Zr2Ta2MoC5 (Imm2) | HSE12 | electronic density of states near the Fermi level (within about 0.4 eV): 0.248 states/eV per atom
Sc2CuGa2 (P4/mbm), neutral Cu vacancy, 30-atom cell | PBEsol | electronic density of states near the Fermi level (within about 0.4 eV): 0.663 states/eV per atom
monoclinic Ti$_{8}$C$_{3}$N$_{2}$ (C2/m, No. 12) | HISS | electronic density of states near the Fermi level (within about 0.4 eV): 0.345 states/eV per atom
tetragonal MgCoNi$_{2}$C (P4/mmm, No. 123), neutral Ni vacancy, supercell of 30 atoms | PBEsol | electronic density of states near the Fermi level (within about 0.4 eV): 0.601 states/eV per atom
Nb6PtGe (Pm-3) | optB88-vdW | electronic density of states near the Fermi level (within about 0.4 eV): 1.204 states/eV per atom
Pt2Si (P31m) | rev-vdW-DF2 | electronic density of states near the Fermi level (within about 0.4 eV): 0.219 states/eV per atom
MgCu5 (P6/mmm) | PBEsol | electronic density of states near the Fermi level (within about 0.4 eV): 0.333 states/eV per atom
Sn$_{3}$CuO$_{4}$, P incorporated on the O sublattice (next to 4 Sn) in a sheet, substitution level 1/16 | PBEsol | electronic density of states near the Fermi level (within about 0.4 eV): 0.355 states/eV per atom
orthorhombic LaPd$_{2}$SbP (Cmme, No. 67), Ag incorporated on the Pd sublattice (5-fold site), substitution level 1/12 | r2SCAN | electronic density of states near the Fermi level (within about 0.4 eV): 0.381 states/eV per atom
ZnB2CrO6 (R-3), neutral O interstitial, 40-atom supercell | HSE06 | electronic density of states near the Fermi level (within about 0.4 eV): 0.000 states/eV per atom | total spin moment m$_{s}$ of the cell: 8 Bohr magnetons | max. atomic spin moment m$_{s}$: 1.847 Bohr magnetons
tetragonal ScPd$_{4}$CuGa$_{2}$ (P4/mmm, No. 123) | r2SCAN | electronic density of states near the Fermi level (within about 0.4 eV): 0.468 states/eV per atom
orthorhombic IrAl$_{3}$ (Pnma, No. 62), In incorporated on the Al sublattice (site 1 of 2), substitution level 1/24 | BEEF-vdW | electronic density of states near the Fermi level (within about 0.4 eV): 0.275 states/eV per atom